Computed values

MnGe [P213]; r2SCAN; ρ 7.40 g cm⁻³; formation energy with respect to competing phases 88 meV/atom; cohesive energy of the solid 3.62 eV atom⁻¹; total DOS at the Fermi energy 0.41 per eV per atom